DFT results

Within r2SCAN, Zr₅Si₃ in contact with Si(100), with interfacial S is found to have an interface energy of 0.57 J/m^2. Within r2SCAN, YAs in contact with SiGe(100) is found to have an interface energy of 1.02 J/m^2. Within r2SCAN, Ta5As4 on AlSb(001) is found to have an interface energy of 1.46 J/m^2. Within r2SCAN, Y₃Si₅ in contact with AlN(0001) is found to have an interface energy of 1.39 J/m^2.